r²SCAN predicts that ordered IrGa0.25Al0.75 [P4/mmm, tetragonal] has a Fermi-level density of states of 0.20 per eV per atom.
r²SCAN predicts that Ir3Ru3Nb2 [Pmmm, orthorhombic] has a C11 of 446 GPa, a C12 of 247 GPa, a C13 of 250 GPa, a C22 of 455 GPa, a C23 of 247 GPa and a C33 of 439 GPa.